Computed values

We ran r2SCAN+SOC on the neutral point defect V(Sn) (site 5 of 5) in La₃ScSn₁₂ (P4/mmm) (32-atom cell, from the pure elements) (remark: doubtful: it includes the strain energy of another functional's geometry) and found that its formation energy is 0.26 eV.